DFT results

| Formula | Symmetry | Method | Remark | Result |
|---|---|---|---|---|
| BiIn$_2$SbO$_8$ | No. 65 | r2SCAN | - | elastic stiffness constant C$_{44}$ 62.2 GPa; elastic stiffness constant C$_{55}$ 91.4 GPa; elastic stiffness constant C$_{66}$ 28.2 GPa |
| Y$_3$O$_2$F$_5$ | No. 62 | r2SCAN | - | elastic stiffness constant C$_{11}$ 206 GPa; elastic stiffness constant C$_{12}$ 63.6 GPa; elastic stiffness constant C$_{13}$ 88.4 GPa; elastic stiffness constant C$_{22}$ 171 GPa; elastic stiffness constant C$_{23}$ 66.7 GPa; elastic stiffness constant C$_{33}$ 175 GPa |
| Cr$_7$Se$_8$ | No. 12 | r2SCAN | - | elastic stiffness constant C$_{46}$ -2.7 GPa |
| La3YPt4 | P-1 | r2SCAN | - | elastic stiffness constant C$_{24}$ -3.8 GPa; elastic stiffness constant C$_{25}$ -2.0 GPa; elastic stiffness constant C$_{26}$ 5.0 GPa; elastic stiffness constant C$_{34}$ 2.7 GPa; elastic stiffness constant C$_{35}$ 3.6 GPa; elastic stiffness constant C$_{36}$ -4.7 GPa |
| Zr$_6$ZnTe$_2$ | No. 189 | r2SCAN | - | elastic stiffness constant C$_{11}$ 197 GPa; elastic stiffness constant C$_{12}$ 88.6 GPa; elastic stiffness constant C$_{13}$ 76.7 GPa; elastic stiffness constant C$_{33}$ 164 GPa; elastic stiffness constant C$_{44}$ 59.5 GPa |
| SrSnS$_2$ | No. 31 | r2SCAN+rVV10 | - | elastic stiffness constant C$_{44}$ 16.5 GPa; elastic stiffness constant C$_{55}$ 49.5 GPa; elastic stiffness constant C$_{66}$ 16.5 GPa |
| InCrSe$_3$ | No. 36 | r2SCAN+rVV10 | - | elastic stiffness constant C$_{44}$ 5.5 GPa; elastic stiffness constant C$_{55}$ 33.6 GPa; elastic stiffness constant C$_{66}$ 17.2 GPa |
| Mg$_2$BN$_2$Br | No. 15 | r2SCAN | - | elastic stiffness constant C$_{44}$ 34.7 GPa; elastic stiffness constant C$_{55}$ 24.6 GPa; elastic stiffness constant C$_{66}$ 26.7 GPa; elastic stiffness constant C$_{15}$ 19.0 GPa; elastic stiffness constant C$_{25}$ -0.4 GPa; elastic stiffness constant C$_{35}$ -9.0 GPa |
| Zr$_2$Cu$_5$Zn$_5$ | No. 47 | r2SCAN | - | elastic stiffness constant C$_{11}$ 255 GPa; elastic stiffness constant C$_{12}$ 74.7 GPa; elastic stiffness constant C$_{13}$ 80.6 GPa; elastic stiffness constant C$_{22}$ 229 GPa; elastic stiffness constant C$_{23}$ 95.1 GPa; elastic stiffness constant C$_{33}$ 231 GPa |
| ZrTa3Nb4 | P4/mmm | r2SCAN | - | elastic stiffness constant C$_{11}$ 221 GPa; elastic stiffness constant C$_{12}$ 152 GPa; elastic stiffness constant C$_{13}$ 136 GPa; elastic stiffness constant C$_{33}$ 223 GPa; elastic stiffness constant C$_{44}$ 32.2 GPa; elastic stiffness constant C$_{66}$ 45.5 GPa |
| manganese(II) tellurite | No. 62 | r2SCAN+U | - | elastic stiffness constant C$_{44}$ 66.3 GPa; elastic stiffness constant C$_{55}$ 38.0 GPa; elastic stiffness constant C$_{66}$ 45.3 GPa |
| BaIn3Bi2 | C2/m | r2SCAN+rVV10 | - | elastic stiffness constant C$_{44}$ 7.9 GPa; elastic stiffness constant C$_{55}$ 21.4 GPa; elastic stiffness constant C$_{66}$ 13.2 GPa; elastic stiffness constant C$_{15}$ 1.5 GPa; elastic stiffness constant C$_{25}$ -3.0 GPa; elastic stiffness constant C$_{35}$ -5.0 GPa |
| Mg4Co7As6 | Im-3m | r2SCAN | - | elastic stiffness constant C$_{11}$ 244 GPa; elastic stiffness constant C$_{12}$ 67.5 GPa; elastic stiffness constant C$_{44}$ 82.4 GPa |
| Ti$_2$FePt$_2$CuAl$_2$ | No. 115 | r2SCAN | - | elastic stiffness constant C$_{11}$ 295 GPa; elastic stiffness constant C$_{12}$ 85.5 GPa; elastic stiffness constant C$_{13}$ 156 GPa; elastic stiffness constant C$_{33}$ 222 GPa; elastic stiffness constant C$_{44}$ 99.8 GPa; elastic stiffness constant C$_{66}$ 34.3 GPa |
| TiSnS3 | P21/m | r2SCAN+rVV10 | - | elastic stiffness constant C$_{11}$ 96.4 GPa; elastic stiffness constant C$_{12}$ 27.3 GPa; elastic stiffness constant C$_{13}$ 16.1 GPa; elastic stiffness constant C$_{22}$ 103 GPa; elastic stiffness constant C$_{23}$ 20.3 GPa; elastic stiffness constant C$_{33}$ 40.1 GPa |
| α-Cs2MoO4 | Pnma | r2SCAN | - | elastic stiffness constant C$_{44}$ 2.9 GPa; elastic stiffness constant C$_{55}$ 11.6 GPa; elastic stiffness constant C$_{66}$ 8.8 GPa |
| C6H10N2S2 | C2/c | r2SCAN+rVV10 | - | elastic stiffness constant C$_{11}$ 23.7 GPa; elastic stiffness constant C$_{12}$ 11.2 GPa; elastic stiffness constant C$_{13}$ 8.7 GPa; elastic stiffness constant C$_{22}$ 26.9 GPa; elastic stiffness constant C$_{23}$ 10.6 GPa; elastic stiffness constant C$_{33}$ 20.1 GPa |
| Sr$_2$GaSbP | No. 11 | r2SCAN+rVV10 | - | elastic stiffness constant C$_{46}$ 2.5 GPa |
| YWN$_3$ | No. 40 | r2SCAN | - | elastic stiffness constant C$_{11}$ 325 GPa; elastic stiffness constant C$_{12}$ 113 GPa; elastic stiffness constant C$_{13}$ 86.5 GPa; elastic stiffness constant C$_{22}$ 203 GPa; elastic stiffness constant C$_{23}$ 72.0 GPa; elastic stiffness constant C$_{33}$ 182 GPa |
| C12H24N2O2 | P21/c | r2SCAN+rVV10 | - | elastic stiffness constant C$_{11}$ 34.5 GPa; elastic stiffness constant C$_{12}$ 4.7 GPa; elastic stiffness constant C$_{13}$ 19.1 GPa; elastic stiffness constant C$_{22}$ 17.0 GPa; elastic stiffness constant C$_{23}$ 10.3 GPa; elastic stiffness constant C$_{33}$ 28.3 GPa |
| SrCaMg$_2$F$_8$ | No. 82 | r2SCAN | elastically unstable | elastic stiffness constant C$_{16}$ 29.8 GPa |
| Zr$_2$RuPtBi$_2$ | No. 122 | r2SCAN | - | elastic stiffness constant C$_{11}$ 211 GPa; elastic stiffness constant C$_{12}$ 96.4 GPa; elastic stiffness constant C$_{13}$ 95.4 GPa; elastic stiffness constant C$_{33}$ 214 GPa; elastic stiffness constant C$_{44}$ 54.6 GPa; elastic stiffness constant C$_{66}$ 52.2 GPa |
| dicopper sulfate | No. 70 | r2SCAN+rVV10 | - | elastic stiffness constant C$_{44}$ 15.4 GPa; elastic stiffness constant C$_{55}$ 20.9 GPa; elastic stiffness constant C$_{66}$ 20.0 GPa |
| Mg$_5$Ti | No. 51 | r2SCAN | - | elastic stiffness constant C$_{11}$ 103 GPa; elastic stiffness constant C$_{12}$ -6.5 GPa; elastic stiffness constant C$_{13}$ 43.6 GPa; elastic stiffness constant C$_{22}$ 103 GPa; elastic stiffness constant C$_{23}$ 42.0 GPa; elastic stiffness constant C$_{33}$ 54.3 GPa |